Calculated properties

* an adlayer of CH3 on N/Ti-terminated TiN(100), 1.07 nm² cell: rev-vdW-DF2 work function Φ at 0.9 nm⁻² 3.66 eV, average QTAIM (Bader) charge per adsorbate at 0.9 nm⁻² -0.53 e, work function Φ at 2.8 nm⁻² 4.38 eV, average QTAIM (Bader) charge per adsorbate at 2.8 nm⁻² -0.49 e, work function Φ at 5.6 nm⁻² 5.01 eV, average QTAIM (Bader) charge per adsorbate at 5.6 nm⁻² -0.45 e
* Se–Ag pair (neutral atoms, isolated), lowest electronic state found, head-on collision, vs. center-of-mass energy: scalar-relativistic ωB97M-V (remark: not checked against measurements) distance of closest approach at 1 eV 1.867 Å, distance of closest approach at 3 eV 1.774 Å, distance of closest approach at 10 eV 1.596 Å, distance of closest approach at 30 eV 1.378 Å, distance of closest approach at 100 eV 1.121 Å, distance of closest approach at 300 eV 0.894 Å
* (101) surface of α-cristobalite SiO2 with Si-CH3 groups at a coverage of 4.9 nm⁻², O atom (in O3; bonded to O, and to C of the surface) of reacted O3 (turned into CH3O3 (with CH3 from the slab, on Si)), at a coverage of 0.61/nm²: r²SCAN on r²SCAN+rVV10 geometries (remark: other products may be lower; less sure, as electrons probably drifted into a level that the hole pulls down) Bader charge on core-ionised O, counting the hole's positive charge -0.30 e, gain in QTAIM electron population of the adsorbate due to the core hole (exaggerates the charge transfer) 0.36
* amorphous phase of In-Ga-Zn-O with 1:2:1 cation stoichiometry, Zn atom (bonded to 4 O at 1.93 to 2.05 Å), defect-free, melt-quenched sample 3: LAK on r²SCAN geometries (remark: such values missed their lab check; a learned potential made the glass) QCC C_Q for Zn-67 15.1 MHz
* amorphous InGaZnO4 of low density (4.75 g/cm³), In atom (bonded to 4 O; 2.91 Å from the defect) at interstitial H (charge -1; as a hydroxyl; nearest metals Zn at 2.4 Å, In at 2.6 Å, In at 2.6 Å, In at 2.9 Å and Zn at 3.2 Å): r²SCAN (remark: such values missed their lab check, which had only other elements; a learned potential made the glass; it may ionize in a larger cell; metals trap two of the electrons, and in HSE06 such forms are almost never as stable as charge +1; the sign means little, as η is near 1) C_Q(¹¹⁵In) 191 MHz, asymmetry parameter η of the electric field gradient tensor 0.92
* the reaction Ta(HN(CH3)2)(N(CH3)2)N* → Ta(N(CH3)2)N* + HN(CH3)2* on N-terminated ε-TaN(10-11): harmonic transition-state theory on rev-vdW-DF2 (remark: this method missed its lab check on barriers) log10 of the forward rate constant in s⁻¹ at 200 °C 1.6, log10 of the forward rate constant in s⁻¹ at 300 °C 3.9, log10 of the forward rate constant in s⁻¹ at 400 °C 5.4, log10 of the reverse rate constant in s⁻¹ at 300 °C, per site at unit coverages 1.7
* gas-phase electron–MoH2F2 collision process yielding the MoHF2⁺ fragment ion, a neutral H atom and 2 free electrons: CCSD(T)//ωB97X-D3(BJ) (remark: not checked against measurements; a ground state's spin is unsure) thermodynamic threshold energy at 0 K 11.56 eV
* Ir(111) surface with a 1/4 ML (2×2) oxygen overlayer in fcc hollow sites, F atom (bonded to C; one of 2 alike) of intact adsorbed CF2, at a coverage of 0.98/nm²: PBEsol ΔSCF on r²SCAN+rVV10 geometries (remark: not checked against measurements; at best metastable, as a reacted form is lower) F 1s CLS vs. C-bonded F in gas-phase CF2 (WF of the adsorbate-free surface added) -2.98 eV
* dissociation of adsorbed SiBr2 into adsorbed SiBr and Br on Mo(111): harmonic transition-state theory on RPBE//rev-vdW-DF2 (remark: a reactant or product has no intact minimum; further bonds break past the saddle) log10 of the forward rate constant in s⁻¹ at 200 °C 12.0, log10 of the forward rate constant in s⁻¹ at 300 °C 12.1, log10 of the forward rate constant in s⁻¹ at 400 °C 12.1, log10 of the probability of reaction per surface impingement from the gas at 300 °C 0.0
* Se–Lu pair (neutral atoms, isolated), lowest-lying state found, classical elastic scattering, repulsive part of the interaction, Se initially at rest, vs. Lu lab kinetic energy: scalar-relativistic r²SCAN (remark: not checked against measurements) elastic stopping cross section at 322 eV 654 eV Å², elastic stopping cross section at 965 eV 1250 eV Å², elastic stopping cross section at 3216 eV 2340 eV Å², elastic stopping cross section at 9647 eV 3930 eV Å²
* gas-phase dissociative ionization e⁻ + PH2Ph → PH2 + Ph⁺ + 2 e⁻: CCSD(T)//ωB97X-D3(BJ) (remark: not checked against measurements) thermodynamic threshold energy at 0 K 11.74 eV
* 4H-carborundum, Ti interstitial (Ti(i)), energetically preferred configuration in each charge state: DD-r²SCAN (remark: not checked against measurements) V_rel (q = +1, EF = VBM) 12.4 Å3, relaxation volume ΔV_rel of the +1 charge state, Fermi energy at the conduction band edge 12.9 Å3, ∂E^f/∂ε_biax, (001) plane, tensile ε > 0, q = +1, EF = VBM -458 meV/%, linear coefficient of E_f(ε) for uniaxial stress in the [100] direction, ε > 0 in tension, charge state +1, εF at the VBM -183 meV/%
* otherwise H-covered Si(110), band of the antisymmetric Si-H stretch of SiH2 bonded to C and Si (one mode per cell) at the reacting site before the step SiH2CH3* → SiH* + CH4(g) (at two bonded surface atoms (Si-SiH2CH3 and Si-H)), 1.3 nm² cell: r²SCAN+rVV10 vibrational frequency in the harmonic approximation 2207 cm⁻¹, 0→1 transition wavenumber (Morse oscillator estimate) 2130 cm⁻¹, harmonic wavenumber ν̃ of the deuterated analogue (D instead of H) 1594 cm⁻¹
* initially bare Al(111), after adsorbing 10.9 I per nm², 0.83 nm² cell: r²SCAN+rVV10 (remark: a rebuilt layer, which a real surface needn't reach) number of broken back bonds per cell 38
* an isolated pair of neutral Kr and Rb atoms, lowest electronic state found, the interaction energy over the bare nuclei's repulsion: scalar-relativistic r²SCAN (remark: not checked against measurements) screening function φ(3.5 Å) 1.22e-05, screening function φ(3.75 Å) 6.94e-06
* hcp Ru asymmetric 70° GB (10 -6 -4 1)/(8 -6 -2 -9) with interstitial C, site ranked 79 of 94 by stability with a machine-learned interatomic potential (1 = most stable), 0.99 solute atoms/nm²: r²SCAN (remark: not checked against measurements) energy change on moving the solute from its most stable site in bulk Ru to this site (negative if bound) 0.06 eV
* (100)-oriented Si substrate (2×1, every dimer atom bonded to one H) relative to an amorphous SiO2 substrate (4.1 OH/nm²), initial uptake of tricarbonyl(trimethylenemethane)ruthenium after the inhibitor acetic acid (100 Pa; a layer with a one-molecule gap in each cell wherever it stays), 10 Pa precursor partial pressure: transition-state theory on rev-vdW-DF2//r²SCAN+rVV10 (no better than guessing on published processes) (remark: this method missed its lab check on sticking probabilities; first steps on ideal surfaces, not a film's selectivity; one patch of a glass that a learned potential made; the limits are for a further step that takes 1 s or no time; the reference surface relaxed to a lower form; the slab has a lower form; this approach missed its lab check on selectivity; uptake on H-terminated Si is rough) decadic logarithm of the rate of uptake on H-terminated Si normalised to that on SiO2 (lower bound, 150 °C) -2.8, upper limit at 150 °C of log10(uptake rate on H-terminated Si / uptake rate on SiO2) -1.3
* Ni2SbTe2 (P6_3/mmc), geometry optimized at the r²SCAN level: GGA-PBEsol (remark: without dispersion, so weakly bound layers or chains may lie too far apart) G/A (ballistic) across (0001) 0.241 ×10¹⁵ S/m², G/A (ballistic) across (10-10) 0.474 ×10¹⁵ S/m², G/A (ballistic) across (11-20) 0.469 ×10¹⁵ S/m², G/A (ballistic) across (10-11) 0.468 ×10¹⁵ S/m²
* splitting of the Si–N linkage of Si(NHSiH3)(OSiH3)(OH)-NHSiH3 (a molecular model of silicon oxynitride) by the F⁻ anion in aqueous media, 3 additional explicit H₂O, etchant at 1 mol L⁻¹, associative reaction path: LC-ωPBE-D3(BJ)/SMD//B3LYP-D4 (remark: this method missed its lab check; ωB97M-V's Si-N barriers are far below those from measured etch rates) Gibbs free energy barrier at 25 °C (largest rise from the reactants or any preceding minimum) 73.3 kJ mol⁻¹, log10(k_Eyring/s⁻¹) per bond at 25 °C with 1 mol/L etchant -0.1
* decomposition of surface-bound SiFN(CH3)2 to SiN(CH3)2* and F* on Ru/Si-terminated CsCl-type RuSi (110): optB88-vdW//rev-vdW-DF2 (remark: not checked against measurements) surface reaction energy ΔE, each adsorbate in its own cell 0.70 eV
* beta-trisilicon tetranitride, Ir interstitial (Ir(i)), energetically preferred configuration in each charge state: DD-r²SCAN (remark: the supercell may bias an open shell's anisotropy; not checked against measurements) slope of the defect formation energy versus biaxial strain in the (001) plane (tensile positive) for charge state 0 -88 meV/%, dE_f/dε for uniaxial stress ∥ [100] (ε > 0 in tension, q = 0, min. over orientations) -38 meV/%, strain sensitivity of the defect formation energy under [100] uniaxial tensile stress, signed maximum over orientations (q = 0) -10 meV/%
* a 2-atom Rh cluster on bare RuO2(110), unreacted with the surface: r²SCAN+rVV10 (remark: this method missed its lab check; the slab's magnetism may be an artefact) energy of the heaped or upright form less the flat-lying form 2.34 eV
* alpha-aluminium oxide, Br at the O position (Br(O)), total magnetization (μB): 0 for q = +1, 1 for q = 0: HISS (remark: one charge is never the lowest (negative U); one vibration describes it poorly; from an extrapolated curve; such barriers missed their lab check, and real ones can be far lower) classical activation energy for electron capture at charge +1, from the CC diagram 0.67 eV, Marcus barrier for electron capture in charge state +1 0.48 eV
* zircon-type hafnium(IV) silicate, complex of the H interstitial and an O vacancy (H(i)–V(O)), charge -2, spin 1/2, about C1 symmetry, nucleus: Si with 3 O at 1.70 to 1.72 Å, 2.7 Å from the atom with the most spin: r²SCAN on HSE06 geometries Voronoi spin population of the atom 0.087 electrons
* gas-phase reaction Co(MeCp)2 + NH3 → Co(MeCp)(NH2) + MeCpH: transition-state theory on PBE0-D3(BJ) (remark: not checked against measurements; a ground state's spin is unsure; the products need a change of spin; the barrier from the reactants' complex may be much higher) lg(k′/s⁻¹) at 200 °C and 100 Pa coreactant partial pressure, pseudo-first-order -11.3, lg(k′/s⁻¹) at 300 °C and 100 Pa coreactant partial pressure, pseudo-first-order -8.9, lg(k′/s⁻¹) at 400 °C and 100 Pa coreactant partial pressure, pseudo-first-order -7.3
* monoclinic ZrO2 (P21/c), vacancy of O next to interstitial H, in its lowest form at each charge: DD-r²SCAN (remark: the supercell may bias an open shell's anisotropy; not checked against measurements) ∂E^f/∂ε_biax, (001) plane, tensile ε > 0, q = -2, EF = VBM -162 meV/%, linear coefficient of E_f(ε) for uniaxial stress in the [100] direction, ε > 0 in tension, charge state -2, εF at the VBM -116 meV/%
* isolated slab with 8 metal-atom layers built from bulk ferroelectric Pca21 HfO2 in the (110) orientation, bulk P along [001], 2 surface oxygen per face per 36 Å² cell replaced, each by 2 fluorine atoms: r²SCAN+rVV10 (remark: not checked against measurements) avg. bond length (cation layer no. 1 from the surface, top/bottom avg.) 2.045 Å, avg. bond length (cation layer no. 2 from the surface, top/bottom avg.) 2.111 Å, avg. bond length (cation layer no. 3 from the surface, top/bottom avg.) 2.125 Å, avg. bond length (cation layer no. 4 from the surface, top/bottom avg.) 2.126 Å
* NaPd3H2 (Cmmm), r2SCAN structure, axes c < a < b: LAK + Boltzmann transport with a constant relaxation time (remark: the same calculation in r2SCAN missed its lab check on Hall coefficients for a constant mean free path; the mean Hall coefficient's sign depends on the scattering that is assumed; so anisotropic that a polycrystal's value can lie far from the mean) 295 K ordinary Hall coeff. (low field, B along a, − for electrons, + for holes) -2.15 ×10⁻¹⁰ m³/C, normal Hall coefficient at 295 K (low field along b, negative for n-type conduction) -1.75 ×10⁻¹⁰ m³/C, ordinary Hall coefficient R0 in the low-field limit (T = 295 K, H ∥ c, negative for electrons) -0.988 ×10⁻¹⁰ m³/C, ordinary RH at 295 K (low-field limit, directional average, negative if electron-like) -1.63 ×10⁻¹⁰ m³/C
* nickel (Fm-3m), interstitial N (N(i)) diffusion, FM, p(NH3) = p(H2) = 1 bar, dilute limit assumed, compound formation neglected: r²SCAN + harmonic transition-state theory on rescaled RPBE geometries and vibrations (remark: the same calculation in RPBE missed its lab check on diffusivities; this functional tends to overestimate metals' moments) log₁₀ of the permeability Φ (atoms m⁻¹ s⁻¹) at 100 °C -18.3, log₁₀ of the permeability Φ (atoms m⁻¹ s⁻¹) at 400 °C 0.6, log₁₀ of the permeability Φ (atoms m⁻¹ s⁻¹) at 800 °C 9.5
* gas-phase reaction Ru(cyclo[CHCHCHCHN])(EtCp) + Si(OH)4 → Ru(cyclo[CHCHCHCHN])(OSi(OH)3) + EtCpH, second reactant: a molecular model of a silanol, in a model with no Si-H; surface modeled: silica; EtCpH: 1-ethylcyclopentadiene: ωB97X-D3(BJ) (remark: the new group bends back onto the metal, which a surface may not allow) r_Ru–O (new bond in product 1) 2.01 Å, Ru–O Mayer bond order in the first product (new bond) 0.56, Hirshfeld atomic charge of ruthenium in product 1 0.39 e
* the gas-phase dissociation CoHCl → CoCl + H: r²SCAN-D4//ωB97X-D3(BJ) (remark: not checked against measurements) bond dissociation energy at 0 K 2.62 eV
* amorphous ternary oxide containing gallium and zinc in a mole ratio of 5 to 1, metal with a share of the trapped electrons at interstitial H (charge -1; with two electrons trapped on metals): LAK ΔSCF on r²SCAN geometries (remark: not checked against measurements; a learned potential made the glass; without the cell's charged background, about 0.2 eV higher per unit of positive charge; some sites may ionize in a larger cell; some sites include a lasting rearrangement of the glass; most sites are probably less stable than at charge +1) average Ga 2p chemical shift at 12 gallium sites from the mean gallium binding energy in the defect-free film -0.58 eV, ΔEB(Ga 2p) relative to the Ga average in the defect-free film (minimum of 12 Ga sites) -1.06 eV, Ga 2p chemical shift with respect to the average Ga 2p binding energy in the defect-free film, highest of 12 sites where that atom is gallium 0.08 eV